First-principles data

At the r²SCAN level, trigonal Al6Pd2Pt in P-3m1, trigonal shows a magnetic moment per atom of 0.0 μB/atom. According to r²SCAN, cubic Mo3N3Ti in Pm-3m, cubic (remark: the magnetic order is undecided) has a magnetic moment per atom of 0.0 μB/atom. According to r²SCAN, Cu2AsPS4 in Pmn21 has a magnetic moment per atom of 0.0 μB/atom. At the r²SCAN+U level, tetragonal FeMg3O4 in I4/mmm, tetragonal shows a magnetic moment per atom of 0.0 μB/atom. According to r²SCAN+rVV10, RbLi2Bi3Se3S3 in C2/m has a magnetic moment per atom of 0.0 μB/atom. At the r²SCAN level, trigonal Be2Si2ThY in P-3m1, trigonal shows a magnetic moment per atom of 0.0 μB/atom. At the HSE06+D3 level, triclinic Br2Cl8Ga2Hg3I14Sn6 in P-1, triclinic shows a magnetic moment per atom of 0.0 μB/atom. According to r²SCAN, ScTi2Si6 in Cmcm has a magnetic moment per atom of 0.0 μB/atom. According to r²SCAN, orthorhombic InSr5 in Cmcm, orthorhombic has a magnetic moment per atom of 0.2 μB/atom. According to GGA-PBEsol, orthorhombic Al3In3S8Si in P222, orthorhombic has a magnetic moment per atom of 0.0 μB/atom. At the r²SCAN level, Ca6Cu16Al7 in Fm-3m shows a magnetic moment per atom of 0.0 μB/atom. At the r²SCAN level, MgCo3 in Cmcm (remark: the magnetic order is undecided) shows a magnetic moment per atom of 0.0 μB/atom. At the r²SCAN level, orthorhombic BCuS2 in Pna2_1, orthorhombic shows a magnetic moment per atom of 0.0 μB/atom. At the r²SCAN level, orthorhombic CaCd2Zn3 in Cmmm, orthorhombic shows a magnetic moment per atom of 0.0 μB/atom. According to r²SCAN+rVV10, tetragonal AgBa4F4KNa2Te4 in P-42m, tetragonal has a magnetic moment per atom of 0.0 μB/atom. At the r²SCAN+rVV10 level, monoclinic ordered Cs0.5K0.5Si in C2/c, monoclinic shows a magnetic moment per atom of 0.0 μB/atom. At the r²SCAN level, tetragonal IrMg2RuSi2 in P-4m2, tetragonal shows a magnetic moment per atom of 0.0 μB/atom. According to r²SCAN, cubic Ga2MnRu in Fm-3m, cubic has a magnetic moment per atom of 0.9 μB/atom. According to r²SCAN, hexagonal ordered Hf0.2Ti0.8Ni3 in P6_3/mmc, hexagonal has a magnetic moment per atom of 0.0 μB/atom. At the r²SCAN level, Sc37Si30S7 in Amm2 (remark: the magnetic order is undecided) shows a magnetic moment per atom of 0.0 μB/atom. According to HSEsol, tetragonal CdMgTe4Zn2 in I-42m, tetragonal has a magnetic moment per atom of 0.0 μB/atom. According to r²SCAN, RaSiSe3 in Pnma has a magnetic moment per atom of 0.0 μB/atom. At the r²SCAN level, Zr3Ga in Pm-3n (remark: the magnetic order is undecided) shows a magnetic moment per atom of 0.1 μB/atom. At the r²SCAN level, orthorhombic Au2B4Ta3 in Immm, orthorhombic shows a magnetic moment per atom of 0.0 μB/atom. At the r²SCAN level, orthorhombic AlO6SbTi in Pnc2, orthorhombic shows a magnetic moment per atom of 0.0 μB/atom. At the r²SCAN+rVV10 level, triclinic Cr5MnO28ReSc4 in P1, triclinic shows a magnetic moment per atom of 0.0 μB/atom. At the r²SCAN level, orthorhombic CdHf2MnO7 in Cmcm, orthorhombic shows a magnetic moment per atom of 0.3 μB/atom. According to r²SCAN+rVV10, rhombohedral CsSc11Se8Te8 in R-3m, rhombohedral has a magnetic moment per atom of 0.0 μB/atom. At the r²SCAN+rVV10 level, Li5Be4Mo8Si12N32 in C2/m shows a magnetic moment per atom of 0.0 μB/atom. According to r²SCAN+U, Ca5Mn4FeO10 in C2/m has a magnetic moment per atom of 0.0 μB/atom. According to r²SCAN, tetragonal RuSb2Zr6 in I4/mmm, tetragonal has a magnetic moment per atom of 0.0 μB/atom. According to r²SCAN, orthorhombic Ni2PSi in Pbcm, orthorhombic has a magnetic moment per atom of 0.0 μB/atom.